DFT results

Crystal & Symmetry & Functional & Result & experimental value \\
\hline
monoclinic C₁₃H₁₈O₂S₅ & C2/c, monoclinic & r2SCAN+rVV10 shifted to the HSE06 gap & refractive index at long wavelengths 1.87; electronic permittivity 3.51; refractive index at 589 nm 1.96; birefringence at long wavelengths 0.355; birefringence at 589 nm 0.458; Abbe number 10 & - \\
Sr(SH)Br & P63mc & r2SCAN+rVV10 shifted to the HSE06 gap & refractive index at long wavelengths 1.79; electronic permittivity 3.22; refractive index at 589 nm 1.83; birefringence at long wavelengths 0.022; birefringence at 589 nm 0.027; Abbe number 32 & - \\
Ga2AlTe3 & C2/m & r2SCAN+rVV10 shifted to the HSE06 gap & refractive index at long wavelengths 2.88; electronic permittivity 8.30; refractive index at 589 nm 3.30; birefringence at long wavelengths 0.119; birefringence at 589 nm 0.204; onset of direct absorption at 1 per μm 2.12 eV & - \\
orthorhombic Ca₂CdP₂ & Cmc2₁, orthorhombic & r2SCAN shifted to the HSE06 gap & refractive index at long wavelengths 2.87; electronic permittivity 8.26; refractive index at 589 nm 3.35; birefringence at long wavelengths 0.083; birefringence at 589 nm 0.171; onset of direct absorption at 1 per μm 2.24 eV & - \\
C4H12O3Si & P21/c & r2SCAN+rVV10 shifted to the HSE06 gap & refractive index at long wavelengths 1.56; electronic permittivity 2.44; refractive index at 589 nm 1.57; birefringence at long wavelengths 0.024; birefringence at 589 nm 0.025; Abbe number 63 & - \\
BeO & I4/m & r2SCAN shifted to the HSE06 gap & refractive index at long wavelengths 1.61; electronic permittivity 2.58; refractive index at 589 nm 1.62; birefringence at long wavelengths 0.000; birefringence at 589 nm 0.000; Abbe number 100 & BeO (P63mc): refractive index 1.724 (at 589 nm); BeO (bromellite, P63mc): size of the birefringence 0.015 (at 589 nm); BeO (wurtzite, P63mc): electronic permittivity 2.95 \\
monoclinic C₁₄H₁₅NO₅S & Cc, monoclinic & r2SCAN+rVV10 shifted to the HSE06 gap & refractive index at long wavelengths 1.79; electronic permittivity 3.19; refractive index at 589 nm 1.85; birefringence at long wavelengths 0.401; birefringence at 589 nm 0.504; Abbe number 14 & - \\
monoclinic Ag₄HgSi₂S₇ & Cc, monoclinic & r2SCAN shifted to the HSE06 gap & refractive index at long wavelengths 2.47; electronic permittivity 6.12; refractive index at 589 nm 2.67; birefringence at long wavelengths 0.101; birefringence at 589 nm 0.143; onset of direct absorption at 1 per μm 2.46 eV & - \\
SOBr2 & Pca21 & r2SCAN+rVV10 shifted to the HSE06 gap & refractive index at long wavelengths 2.03; electronic permittivity 4.13; refractive index at 589 nm 2.13; birefringence at long wavelengths 0.316; birefringence at 589 nm 0.378; Abbe number 14 & - \\
monoclinic CaPt₄P₆ & C2/c, monoclinic & r2SCAN shifted to the HSE06 gap & refractive index at long wavelengths 4.03; electronic permittivity 16.3; refractive index at 589 nm 4.53; birefringence at long wavelengths 0.208; birefringence at 589 nm 0.128; onset of direct absorption at 1 per μm 0.98 eV & - \\
RbTlFe2I8 & C2/m & r2SCAN+U+rVV10 shifted to the HSE06 gap & refractive index at long wavelengths 2.15; electronic permittivity 4.64; refractive index at 589 nm 2.55; birefringence at long wavelengths 0.044; birefringence at 589 nm 0.110; onset of direct absorption at 1 per μm 2.25 eV & - \\
triclinic C₃₂H₂₈CuN₄O₈ & P1̄, triclinic & r2SCAN+rVV10 shifted to the HSE06 gap & refractive index at long wavelengths 2.08; electronic permittivity 4.31; refractive index at 589 nm 2.64; birefringence at long wavelengths 0.723; birefringence at 589 nm 1.468; onset of direct absorption at 1 per μm 2.47 eV & - \\
trigonal W₃Se₂S₄ & P3m1, trigonal & r2SCAN shifted to the HSE06 gap with spin–orbit coupling & refractive index at long wavelengths 3.32; electronic permittivity 11.0; refractive index at 589 nm 3.99; birefringence at long wavelengths 0.731; birefringence at 589 nm 1.366; onset of direct absorption at 1 per μm 1.82 eV & - \\
Li4Dy3ScSe8 & R-3m & r2SCAN shifted to the HSE06 gap & refractive index at long wavelengths 2.51; electronic permittivity 6.31; refractive index at 589 nm 2.71; birefringence at long wavelengths 0.127; birefringence at 589 nm 0.186; onset of direct absorption at 1 per μm 2.98 eV & - \\
olivine-type Mg₂GeSe₄ & - & r2SCAN shifted to the HSE06 gap & refractive index at long wavelengths 2.45; electronic permittivity 6.01; refractive index at 589 nm 2.62; birefringence at long wavelengths 0.152; birefringence at 589 nm 0.186; onset of direct absorption at 1 per μm 2.84 eV & - \\
Ba3Ga(BO3)3 & R-3 & r2SCAN shifted to the HSE06 gap & refractive index at long wavelengths 1.77; electronic permittivity 3.15; refractive index at 589 nm 1.79; birefringence at long wavelengths 0.001; birefringence at 589 nm 0.001; Abbe number 59 & - \\
tetragonal ScNpZrO₆ & P4₂nm, tetragonal & r2SCAN shifted to the HSE06 gap & refractive index at long wavelengths 2.06; electronic permittivity 4.24; refractive index at 589 nm 2.10; birefringence at long wavelengths 0.154; birefringence at 589 nm 0.162; Abbe number 31 & - \\
triclinic InSe₃ & P1, triclinic & r2SCAN+rVV10 shifted to the HSE06 gap & refractive index at long wavelengths 2.84; electronic permittivity 8.04; refractive index at 589 nm 3.31; birefringence at long wavelengths 0.371; birefringence at 589 nm 0.640; onset of direct absorption at 1 per μm 1.68 eV & - \\
monoclinic Ag₂ZrS₃ & Cc, monoclinic & r2SCAN shifted to the HSE06 gap & refractive index at long wavelengths 3.02; electronic permittivity 9.15; refractive index at 589 nm 3.61; birefringence at long wavelengths 0.169; birefringence at 589 nm 0.570; onset of direct absorption at 1 per μm 1.73 eV & - \\
K2PbZr3O8 & R3m & r2SCAN shifted to the HSE06 gap & refractive index at long wavelengths 1.92; electronic permittivity 3.70; refractive index at 589 nm 1.97; birefringence at long wavelengths 0.135; birefringence at 589 nm 0.147; Abbe number 29 & - \\
KSb3O5 & P21/c & r2SCAN shifted to the HSE06 gap & refractive index at long wavelengths 1.98; electronic permittivity 3.94; refractive index at 589 nm 2.05; birefringence at long wavelengths 0.091; birefringence at 589 nm 0.105; Abbe number 20 & - \\
cubic K₂NaInH₆ & Fm3̄m, cubic & r2SCAN shifted to the HSE06 gap & refractive index at long wavelengths 1.81; electronic permittivity 3.27; refractive index at 589 nm 1.86; onset of direct absorption at 1 per μm 4.41 eV; computed onset above band gap 2.20 eV; onset of direct absorption at 10 per μm 5.42 eV & - \\
cubic ZnMnIn₂F₆ & Fm3̄m, cubic & r2SCAN+U shifted to the HSE06 gap & refractive index at long wavelengths 1.91; electronic permittivity 3.63; refractive index at 589 nm 1.98; Abbe number 17; onset of direct absorption at 1 per μm 3.98 eV; computed onset above band gap 0.27 eV & - \\
trigonal CaPaUS₆ & P3̄1c, trigonal & r2SCAN+rVV10 shifted to the HSE06 gap & refractive index at long wavelengths 2.44; electronic permittivity 5.94; refractive index at 589 nm 2.62; birefringence at long wavelengths 0.220; birefringence at 589 nm 0.289; onset of direct absorption at 1 per μm 2.78 eV & - \\